Simulation summary

polar orthorhombic Hf₀.₇₅Zr₀.₂₅O₂ (space group 29) with cation-site Y at 12.5% and compensating O vacancies on 3.12% of the O sublattice, fully relaxed Hf₂₁Zr₇Y₄O₆₂ supercell, one special quasi-random structure by r2SCAN+rVV10 -> mean atomic charge of Y from Bader analysis 2.25 e, mean atomic charge of Hf from Bader analysis 2.72 e, mean atomic charge of Zr from Bader analysis 2.68 e, mean atomic charge of O from Bader analysis -1.37 e